compound & case & functional & remark & log10 of the net rate per site in s⁻¹, ignoring competing reactions (150 °C) & log10 of the net rate per site in s⁻¹, ignoring competing reactions (250 °C) & log10 of the net rate per site in s⁻¹, ignoring competing reactions (350 °C) & log10 of the net rate per site in s⁻¹, ignoring competing reactions (450 °C) \\
\hline
SiOCH model surface of methylated a-SiO$_2$ (2.8 Si-CH$_3$/nm², 1.4 OH/nm²) & reaction O-H* + SiH4 → O-SiH3* + H2, supercell area 1.45 nm², p$_{gas}$ = 10 Pa & transition-state theory on r²SCAN+rVV10 & this method missed its lab check on sticking probabilities; one patch of a glass that a learned potential made; the slab may have a lower form & -13.7 & -10.7 & -8.6 & -7.2 \\
amorphous Si3N4 with 4.3 NH2 and 4.3 NH per nm², carrying the product of RuO4 → RuO4* (with new covalent bonds) & reaction RuO2(μ-O)2* + H2 → RuHO(OH)(μ-O)2*, supercell area 1.16 nm², p$_{gas}$ = 10 Pa & transition-state theory on optB88-vdW//r²SCAN+rVV10 & not checked against measurements; a spin crossing wasn't calculated; its edge-sharing tetrahedra may be unusually reactive; its electronic state is in doubt; one patch of a glass that a learned potential made; the precursor's own reaction is doubtful; the product can fall back, so it assumes a further step that takes 1 s; the slab has a lower form; with estimated vibrations & -10.6 & -10.6 & -10.7 & -10.7 \\